DFT results

HSE06 run on Hf2CrN3 (Immm), (001) surface, 4.6 Å film finished: work function φ = 3.51 eV
r²SCAN run on MgPd4Sn2 intermetallic (R-3m, no. 166) finished: D(E) averaged from about 0.2 eV below to about 0.2 eV above EF = 0.443 states/eV per atom
PBEsol run on chalcopyrite GaAs0.5Sb0.5 finished: atomic volume = 25.7 Å³ per atom
HSE06 run on Ti4SnBiN2 (P-6m2) finished: D(E) averaged from about 0.4 eV below to about 0.4 eV above EF = 0.420 states/eV per atom
optB88-vdW run on NbRhSi (Pnma), Au substituting for Rh, 1 in 8 finished: D(E) averaged from about 0.4 eV below to about 0.4 eV above EF = 0.455 states/eV per atom
evGW0@r2SCAN run on CaYO2Cl (C2/m, no. 12), sulfur-on-chlorine substitution, on 1 of 6 sublattice sites finished: calculated largest gap near EF = 3.429 eV, calculated energy separation between the highest filled and lowest empty states = 2.404 eV
r2SCAN+rVV10 run on Ta2WCo9 intermetallic (P4/mmm, no. 123), neutral tantalum vacancy, calculated in a cell of 48 atoms (remark: doubtful: the cells may be in different spin or electronic states, so their differences needn't come from the stated change) finished: D(E) averaged from about 0.4 eV below to about 0.4 eV above EF = 0.596 states/eV per atom, net μ_spin per cell = 23.11 Bohr magnetons
HSE06 run on TiNb3C2As2 (P3m1, no. 156) finished: D(E) averaged from about 0.2 eV below to about 0.2 eV above EF = 0.230 states/eV per atom